{"compound": "ThCd2SiP4", "space_group": "I-42m", "method": "DFT (r2SCAN)", "shear modulus [GPa]": 30, "tensile modulus [GPa]": 80}
{"compound": "NaTcO4", "space_group": "Cmcm, no. 63", "method": "DFT (r2SCAN)", "shear modulus [GPa]": 12, "tensile modulus [GPa]": 31}
{"compound": "Ti5ReO12", "space_group": "P-1, no. 2", "method": "r2SCAN+U", "shear modulus [GPa]": 72, "tensile modulus [GPa]": 191}
{"compound": "orthorhombic WO2", "method": "DFT (r2SCAN)", "shear modulus [GPa]": 136, "tensile modulus [GPa]": 343}